First-principles data

1. non-crystalline Ga-Zn oxide of metal composition Ga:Zn = 5:1, O atom (bonded to 2 Ga and 1 Zn; 3.56 Å from the defect) at an O vacancy (charge 0; the missing O was bonded to 3 Ga; nearest metals Ga at 1.6 Å, Ga at 1.7 Å, Ga at 2.1 Å, Zn at 2.8 Å and Ga at 3.0 Å): DFT (r2SCAN) (remark: not checked against measurements; a learned potential made the glass; with the core hole its sign may differ) initial-state O 1s binding-energy shift (relative to its element's mean in the defect-free film) 0.34 eV, initial-state O 1s binding-energy shift (relative to the same atom without the defect) -0.01 eV
2. amorphous In-Ga oxide (In:Ga = 1:5), O atom (bonded to 3 Ga; to 2 Ga without the defect; 3.98 Å from the defect) at an O vacancy holding two H (charge +2; as one H on metal and a hydroxyl; the missing O was bonded to 1 In and 2 Ga; nearest metals Ga at 1.8 Å, Ga at 1.9 Å, In at 2.5 Å, Ga at 3.2 Å and Ga at 3.6 Å): DFT (r2SCAN) (remark: not checked against measurements; a learned potential made the glass; without the cell's charged background, about 0.2 eV higher per unit of positive charge; with the core hole its sign may differ) initial-state O 1s binding-energy shift (relative to its element's mean in the defect-free film) -0.84 eV, initial-state O 1s binding-energy shift (relative to the same atom without the defect) 0.65 eV
3. amorphous In-Ga-Zn-O (In:Ga:Zn = 5:1:3), O atom (bonded to 4 In; 2.89 Å from the defect) at an O vacancy holding one H (charge -1; as H on metal; the missing O was bonded to 2 In and 2 Zn; nearest metals Zn at 1.7 Å, Zn at 2.0 Å, In at 2.3 Å, In at 2.4 Å and Ga at 3.5 Å): DFT (r2SCAN) (remark: not checked against measurements; a learned potential made the glass; it may ionize in a larger cell; metals trap two of the electrons, and in HSE06 such forms are almost never as stable as charge +1; without the cell's charged background, about 0.2 eV higher per unit of positive charge; with the core hole its sign may differ) initial-state O 1s binding-energy shift (relative to its element's mean in the defect-free film) 0.44 eV, initial-state O 1s binding-energy shift (relative to the same atom without the defect) 0.18 eV
4. amorphous In-Ga-Zn oxide (In:Ga:Zn = 10:1:1), O atom (bonded to 4 In; 3.49 Å from the defect) at interstitial H (charge -1; as H on metal; nearest metals In at 1.8 Å, Ga at 2.3 Å, In at 2.9 Å, In at 2.9 Å and In at 3.7 Å): DFT (r2SCAN) (remark: not checked against measurements; a learned potential made the glass; usually not the lowest form at this charge; without the cell's charged background, about 0.2 eV higher per unit of positive charge; with the core hole its sign may differ) initial-state O 1s binding-energy shift (relative to its element's mean in the defect-free film) -0.07 eV, initial-state O 1s binding-energy shift (relative to the same atom without the defect) -0.01 eV
5. amorphous In-Zn oxide (In:Zn = 1:5), O atom (bonded to 2 In and 3 Zn; 3.89 Å from the defect) at interstitial H (charge +1; as a hydroxyl; nearest metals Zn at 2.3 Å, Zn at 2.4 Å, Zn at 2.5 Å, Zn at 2.6 Å and Zn at 3.1 Å): DFT (r2SCAN) (remark: not checked against measurements; a learned potential made the glass; without the cell's charged background, about 0.2 eV higher per unit of positive charge; with the core hole its sign may differ) initial-state O 1s binding-energy shift (relative to its element's mean in the defect-free film) 0.07 eV, initial-state O 1s binding-energy shift (relative to the same atom without the defect) 0.03 eV
6. amorphous In-Ga-Zn-O (In:Ga:Zn = 2:1:3), O atom (bonded to 3 In and 1 Zn; 3.88 Å from the defect) at an O vacancy (charge +2; the missing O was bonded to 2 In and 2 Zn; nearest metals Zn at 2.1 Å, In at 2.3 Å, In at 2.3 Å, Zn at 2.4 Å and Zn at 3.5 Å): DFT (r2SCAN) (remark: not checked against measurements; a learned potential made the glass; without the cell's charged background, about 0.2 eV higher per unit of positive charge; with the core hole its sign may differ) initial-state O 1s binding-energy shift (relative to its element's mean in the defect-free film) 0.60 eV, initial-state O 1s binding-energy shift (relative to the same atom without the defect) 0.52 eV
7. non-crystalline In-Ga oxide of metal composition In:Ga = 1:1, O atom (bonded to 3 In and 1 Ga; 2.85 Å from the defect) at an O vacancy holding two H (charge 0; as two H on metals; the missing O was bonded to 3 Ga; nearest metals Ga at 1.6 Å, Ga at 2.1 Å, Ga at 2.4 Å, In at 3.3 Å and Ga at 3.4 Å): DFT (r2SCAN) (remark: not checked against measurements; a learned potential made the glass; includes a lasting rearrangement of the glass; with the core hole its sign may differ) initial-state O 1s binding-energy shift (relative to its element's mean in the defect-free film) 0.34 eV, initial-state O 1s binding-energy shift (relative to the same atom without the defect) -0.29 eV
8. non-crystalline In-Zn oxide of metal composition In:Zn = 5:1, O atom (bonded to 4 In; 3.46 Å from the defect) at an O vacancy (charge +2; the missing O was bonded to 3 In; nearest metals In at 2.3 Å, In at 2.5 Å, In at 2.8 Å, In at 3.2 Å and In at 3.2 Å): DFT (r2SCAN) (remark: not checked against measurements; a learned potential made the glass; without the cell's charged background, about 0.2 eV higher per unit of positive charge; with the core hole its sign may differ) initial-state O 1s binding-energy shift (relative to its element's mean in the defect-free film) 0.26 eV, initial-state O 1s binding-energy shift (relative to the same atom without the defect) 0.07 eV
9. amorphous In-Ga-Zn-O (In:Ga:Zn = 2:1:2), O atom (bonded to 1 In, 1 Ga and 1 Zn; 3.84 Å from the defect) at an O vacancy with one H 2.2 Å away (charge -1; as H on metal; the missing O was bonded to 1 In and 3 Zn; the metals nearest to the vacant site are Zn at 1.5 Å, In at 1.9 Å, Zn at 2.4 Å, Zn at 2.5 Å and Zn at 3.7 Å): DFT (r2SCAN) (remark: not checked against measurements; a learned potential made the glass; metals trap two of the electrons, and in HSE06 such forms are almost never as stable as charge +1; without the cell's charged background, about 0.2 eV higher per unit of positive charge; with the core hole its sign may differ) initial-state O 1s binding-energy shift (relative to its element's mean in the defect-free film) -0.56 eV, initial-state O 1s binding-energy shift (relative to the same atom without the defect) -0.02 eV
10. non-crystalline Ga-Zn oxide of metal composition Ga:Zn = 1:5, interstitial H (charge -1; with two electrons trapped on metals): DFT (r2SCAN) (remark: not checked against measurements; a learned potential made the glass; without the cell's charged background, about 0.2 eV higher per unit of positive charge; with the core hole its sign may differ; some sites may ionize in a larger cell; most sites include a lasting rearrangement of the glass; most sites are probably less stable than at charge +1) initial-state O 1s binding-energy shift (averaged over the O other than a hydroxyl's within 4 Å of the defect, relative to the same atoms without it, mean over 30 sites) -0.04 eV, initial-state O 1s binding-energy shift (averaged over the O other than a hydroxyl's within 4 Å of the defect, relative to the same atoms without it, lowest of 30 sites) -0.22 eV, initial-state O 1s binding-energy shift (averaged over the O other than a hydroxyl's within 4 Å of the defect, relative to the same atoms without it, highest of 30 sites) 0.16 eV
11. amorphous In-Ga-Zn-O (In:Ga:Zn = 1:4:1), O atom (bonded to 3 Ga; 2.83 Å from the defect) at an O vacancy holding one H (charge +1; as H on metal; the missing O was bonded to 1 In, 2 Ga and 1 Zn; nearest metals Ga at 1.8 Å, Zn at 2.1 Å, Ga at 2.3 Å, In at 2.4 Å and Ga at 3.5 Å): DFT (r2SCAN) (remark: not checked against measurements; a learned potential made the glass; without the cell's charged background, about 0.2 eV higher per unit of positive charge; with the core hole its sign may differ) initial-state O 1s binding-energy shift (relative to its element's mean in the defect-free film) 0.45 eV, initial-state O 1s binding-energy shift (relative to the same atom without the defect) 0.37 eV
12. amorphous In-Ga-Zn-O (In:Ga:Zn = 3:1:2), O atom (bonded to 2 In and 2 Zn; to 3 In and 1 Zn without the defect; 2.53 Å from the defect) at an O vacancy with one H 3.3 Å away (charge -1; as H on metal; the missing O was bonded to 3 In and 1 Zn; the metals nearest to the vacant site are In at 1.7 Å, In at 2.1 Å, In at 2.5 Å, In at 2.7 Å and Zn at 3.7 Å): DFT (r2SCAN) (remark: not checked against measurements; a learned potential made the glass; it may ionize in a larger cell; metals trap two of the electrons, and in HSE06 such forms are almost never as stable as charge +1; without the cell's charged background, about 0.2 eV higher per unit of positive charge; with the core hole its sign may differ) initial-state O 1s binding-energy shift (relative to its element's mean in the defect-free film) -0.55 eV, initial-state O 1s binding-energy shift (relative to the same atom without the defect) -0.01 eV